Computed values

compound	system	theory	remark	E<sub>slab</sub>+ads − E<sub>slab</sub> − E<sub>ads</sub>,free [eV]
BuNH2 adsorbed on amorphous SiO2 with 2.1 OSiMe3 and 2.1 OH per nm²	adsorbed as the whole molecule, 0.69 per square nanometre	RPBE-D3//r2SCAN+rVV10	not checked against measurements; distant slab atoms move, so it may depend on the cell's size; one small patch, and a learned potential made the glass; the surface is metastable, as it has a lower form	-0.95